the surface reaction CH3N(C)CH2* → CH2N(C)CH2* + H* on the Ni-terminated δ-Ni2Si(100) surface (axes b < a < c) was studied in RPBE//rev-vdW-DF2 (remark: not checked against measurements), where its Δ_rE for separately adsorbed species equals 0.69 eV.
Within LAK on r²SCAN geometries, an In atom (bonded to 5 O; 3.83 Å from the defect) at an O vacancy holding one H (charge +1; as H on metal; the missing O was bonded to 2 In and 2 Zn; nearest metals In at 2.1 Å, Zn at 2.2 Å, In at 2.5 Å, Zn at 2.7 Å and Zn at 2.7 Å) in amorphous In-Zn oxide (In:Zn = 1:3) (remark: such values missed their lab check, which had only other elements; a learned potential made the glass) is found to have a ¹¹⁵In quadrupole coupling C_Q (eQV_zz/h) of 212 MHz.
Within r2SCAN, one extra Ru atom in organosilicate glass (SiCOH) with a 1:1 methyl:Si ratio (total charge -1, E_F halfway between the band edges, sample mean over cells with the metal at each cell's lowest-energy site) (remark: not checked against measurements; the glass is a bond-switching model) is found to have an insertion energy relative to bulk Ru of 5.75 eV and an E_sol vs. isolated Ru atom of -0.52 eV.
Within ωB97M(2)//PBE0-D3(BJ), the gas-phase reaction Te(NHMe)2 → Te(NHMe) + NHMe (remark: not checked against measurements) is found to have a bond dissociation enthalpy at 298 K of 210.1 kJ/mol.
an m-HfO2 (-111) slab in vacuum (P21/c, 5 cation layers) (4 O replaced by NH on each surface per 44 Å² cell) was studied in r²SCAN+rVV10 (remark: not checked against measurements; sensitive to the arrangement of H; the k-mesh can miss a band edge), where its electron affinity (EA) based on the bulk conduction band edge, averaged over the top and bottom surfaces equals 0.81 eV.
Within ωB97X-D3(BJ), gaseous Hf(NCO)3 (name: tris(isocyanato)hafnium) is found to have a ZPE of 1.071 eV.
Within r2SCAN, an In atom (bonded to 5 O; to 6 O without the defect; 2.37 Å from the defect) at an O vacancy (charge +2; the missing O was bonded to 3 In and 1 Ga; nearest metals In at 2.2 Å, Ga at 2.4 Å, In at 2.4 Å, In at 2.6 Å and Ga at 3.4 Å) in InGaZnO4 in the amorphous phase (remark: such values missed their lab check, which had only other elements; a learned potential made the glass) is found to have a ¹¹⁵In quadrupole coupling C_Q (eQV_zz/h) of 108 MHz and a quadrupolar asymmetry of 0.88.
Within r²SCAN-D4//ωB97X-D3(BJ), the gas-phase dissociation CClBrI2 → CClBrI + I (remark: not checked against measurements) is found to have a bond dissociation energy D_0 of 1.40 eV.